## InGaAlN$_{3}$ (P3m1)
PBE0 results
calculated bandgap: 2.64 eV